Computed values

At the HSE06 hybrid DFT level, substitutional Sn on the Si site in Ag<sub>2</sub>SiSeTe<sub>2</sub> [Cm] (1 in 6) shows a theoretical widest DOS gap near the Fermi level E<sub>F</sub> of 0.913 eV and a theoretical energy gap between occupied and unoccupied states of 0.913 eV. At the r2SCAN+D3(BJ)+SOC level, a 2D sheet of SnPt<sub>3</sub>S<sub>2</sub>Se<sub>6</sub> [Pm] (1 layer) (remark: doubtful) shows an ionization potential of 5.86 eV. According to DFT (PBEsol), the (100) face of InGa<sub>4</sub>As<sub>4</sub>Sb [Imm2] (4.1 Å film) has an electron affinity (EA) of 3.95 eV. At the DFT (PBEsol) level, CuAg<sub>3</sub>Cd<sub>2</sub>Si<sub>2</sub>S<sub>4</sub>Te<sub>4</sub> [C2] shows a volume of 24.9 Å³ per atom. At the DFT-LDA level, iron pyroborate (Fe<sub>2</sub>B<sub>2</sub>O<sub>5</sub>) [P-1] shows an average DOS within approximately ±0.4 eV of the Fermi level of 0.237 states/eV per atom, a spin polarisation of the electronic states near the Fermi level of -99.62 % and a highest spin magnetic moment among all atomic sites of 3.552 Bohr magnetons. According to r2SCAN+SOC, a neutral Pd monovacancy (12-fold site) in Pd<sub>5</sub>HgP [P4/mmm] (28-atom cell) has an average DOS within approximately ±0.4 eV of the Fermi level of 0.382 states/eV per atom. According to PET-OMat-S (machine-learned potential), Rh<sub>4</sub>CoNi<sub>5</sub> [C2/m] has a G<sub>H</sub> of 94.13 GPa, an isotropic Young's modulus in the Voigt–Reuss–Hill (VRH) scheme of 241.6 GPa, an isotropic Poisson ratio (VRH) of 0.283, a polycrystalline longitudinal sound velocity of 5.483 km s⁻¹, a transverse sound velocity v<sub>t</sub> of the polycrystalline aggregate of 3.014 km s⁻¹ and a Debye temperature derived from elastic moduli of 434.0 K. At the PET-OMat-S (machine-learned potential) level, Hf2Au8Zn [Immm] shows a ΔE<sub>f</sub> of -0.37 eV/atom. At the HSE06 hybrid DFT level, AgAsO<sub>3</sub> [C2/m] shows a theoretical VBM–CBM gap of 1.86 eV. According to DFT (PBEsol), Ta<sub>2</sub>WMo<sub>5</sub>N<sub>8</sub> [P3m1] has a bulk modulus B<sub>0</sub> of 378 GPa. According to DFT-LDA, a 2D sheet of Hf<sub>3</sub>TiS<sub>4</sub>Se<sub>4</sub> has an ionization potential of 5.92 eV. According to HSE06 hybrid DFT, the (001) face of Sr<sub>2</sub>Pb [Pnma] (10.1 Å film) has a theoretical VBM–CBM gap of 0.24 eV. According to r2SCAN+D3(BJ), the (100) face of Mg<sub>5</sub>Sb [Cmmm] (6.6 Å film) has an average DOS within approximately ±0.2 eV of the Fermi level of 0.408 states/eV per atom. At the HISS level, the (10-10) face of Zr<sub>3</sub>Ir<sub>2</sub>RhGa<sub>3</sub> [P-62m] (18.6 Å film) (remark: doubtful: it includes the strain energy of another functional's geometry) shows a specific surface energy of 2.38 J/m^2. At the HSE06 hybrid DFT level, the (001) face of SrCa<sub>2</sub>Te<sub>3</sub> [Immm] (13.6 Å film) shows an electron affinity (EA) of 2.75 eV. According to PET-OMAD-S (machine-learned potential), CaCuPtGe2 [I-4m2] has a lowest zone-center optical phonon frequency (negative if imaginary) of 39.94 cm-1.